Ca₃LaPt₈ (space group P3m1, no. 156)
functional: r2SCAN
density of states at the Fermi energy including spin-orbit interaction: 0.61 per eV per atom
binding energy per atom relative to free atoms (SOC included): 5.25 eV/atom

InTaO₃ (space group C2/m, no. 12)
functional: r2SCAN
electron effective mass along [100]: 0.53 mₑ
b-axis electron effective mass: 0.71 mₑ
electron effective mass perpendicular to the ab plane: 0.83 mₑ

BaDy₂NiO₅ (space group Immm, no. 71)
functional: r2SCAN+U
elastic modulus c44: 61.7 GPa
elastic modulus c55: 103 GPa
elastic modulus c66: 47.3 GPa

Sb2C4O5F12 (space group C2/c)
functional: r2SCAN+rVV10
Sb 5s PDOS per atom integrated over occupied states: 0.7
centroid of the occupied Sb 5s PDOS (E_VBM = 0): -8.06 eV
Sb 5p PDOS per atom integrated over occupied states: 1.0
centroid of the occupied Sb 5p PDOS (E_VBM = 0): -4.82 eV
C 2p PDOS per atom integrated over occupied states: 1.7
centroid of the occupied C 2p PDOS (E_VBM = 0): -6.55 eV

La₆CoIn₂Ga (space group R3̄, no. 148)
functional: r2SCAN
Ga 4p PDOS per atom integrated over occupied states: 2.0
DOS-weighted average of E − EF over occupied Ga 4p states: -1.50 eV

SrMoO4 (space group C2/m)
functional: HSE06
theoretical band-gap energy: 5.64 eV

NaClF₅ (space group Cmcm, no. 63)
functional: r2SCAN
formation energy: -1.24 eV/atom

KPaVO5 (space group C2/c)
functional: HSE06
theoretical smallest direct band-gap energy Eg,dir: 2.46 eV
theoretical SOC-corrected band gap: 2.30 eV

BaCuP (space group P-6m2)
functional: r2SCAN
bulk/shear modulus ratio: 1.53
longitudinal wave speed cL: 4.64 km s⁻¹
shear-wave speed cs: 2.74 km s⁻¹
average acoustic velocity: 3.04 km s⁻¹
ΘD: 317 K
lower limit of lattice thermal conductivity: 0.69 W/(m K)

BaMg₂Au₄Al (space group R3̄m, no. 166)
functional: r2SCAN
Mg quadrupolar coupling magnitude: 4.66 MHz
highest ν_NQR(Mg): 1.40 MHz
electric field gradient Vzz at Al: 0.58 ×10²¹ V/m²
Al-site field-gradient asymmetry parameter: 0.00
Al quadrupolar coupling magnitude: 2.06 MHz
highest ν_NQR(Al): 0.617 MHz

Rh2SnBi (space group Pmc21)
functional: r2SCAN
average interband contribution to Im(ε) in the 800–2500 nm range: 32

Ca12Al14O33 (space group I-4)
functional: r2SCAN
elastic modulus c11: 184 GPa
elastic modulus c12: 63.6 GPa
elastic modulus c13: 67.6 GPa
elastic modulus c33: 184 GPa
elastic modulus c44: 50.4 GPa
elastic modulus c66: 51.5 GPa